When hafnium on the yttrium site complexed with nitrogen on the oxygen site in cubic Y2O3 in Ia-3 (charge +1, spin 1/2, on the Y site with 6 O at a mean 2.28 Å, about C1 symmetry, nucleus: Hf with 5 O at 2.10 to 2.18 Å and 1 N at 2.14 Å, part of the defect, 2.14 Å from the atom with the most spin) is calculated with r²SCAN on HSE06 geometries, the atomic spin population (Voronoi partitioning) is -0.018 electrons.